Calculated properties

Crystal; System; Method; Remark; Result
AlN(0001), with NH2 on three in four of the top Al atoms and NH3 on the rest; "F atom (in HF, which has no bond to the surface; bonded to H; donating an H bond to F) of reacted F2 (split into HF (with H from the slab, with no bond to the surface) and F (on Al)), coverage 1.00 per nm²"; PBEsol ΔSCF on r2SCAN+rVV10 geometries; "not checked against measurements; the slab has an unscreened polarization field; other products may be lower"; F 1s binding energy shift relative to F bonded to F in gas-phase F₂ -6.25 eV
an adlayer of AlCl on Mo(110); 1.12 nm² cell; optB88-vdW//rev-vdW-DF2; not checked against measurements; coverage-averaged adsorption energy at 13.4/nm², per adsorbate, negative when stable -2.04 eV
non-crystalline In–Ga–Zn oxide with [In]:[Ga]:[Zn] = 10:1:1; "In atom (bonded to 6 O; 2.80 Å from the defect) at an O vacancy holding one H (charge -1; as H on metal; the missing O was bonded to 4 In; nearest metals In at 1.7 Å, In at 1.9 Å, In at 2.2 Å, In at 3.1 Å and In at 3.7 Å)"; HSE06 on r2SCAN geometries; "such values missed their lab check, which had only other elements; a learned potential made the glass; it may ionize in a larger cell; metals trap two of the electrons, and in HSE06 such forms are almost never as stable as charge +1"; indium-115 quadrupolar coupling C_Q 339 MHz
dissociation of an isolated PtOCl molecule into PtO and Cl⁻ upon capture of a free electron; -; ωB97M-V//ωB97X-D3(BJ); "not checked against measurements; a ground state's spin is unsure; spin-contaminated"; reaction threshold energy from thermochemistry at 0 K -0.25 eV